Calculated properties

CaNiF6 (R-3, No. 148)
functional: hybrid DFT (HSE06)
unit-cell edge length a: 5.244 Å
c lattice constant: 13.94 Å

AgAlSe2 (Pna21)
functional: hybrid DFT (HSE06)
unit-cell edge length a: 6.978 Å
lattice constant b: 8.416 Å
c lattice constant: 6.781 Å
ρ_calc: 4.883 g/cm3
avg. NN distance rNN: 2.457 Å
mean bond length at the Al site for 4-fold coordination: 2.400 Å
observed: AgAlSe2 (chalcopyrite, I-42d): density = 4.99 g/cm³ (298 K)

Ca2LaAl9 (R-3m, No. 166), Ba(La), 1 out of 4
functional: DFT (r2SCAN)
unit-cell edge length a: 5.687 Å
c lattice constant: 26.63 Å
mean distance between the dopant and its 20 nearest neighbours: 3.554 Å
per-atom volume change ΔV/V0: 1.086 %

Mg3PtGa3Ge2 (P-62m, No. 189)
functional: DFT (r2SCAN)
unit-cell edge length a: 6.753 Å
c lattice constant: 4.011 Å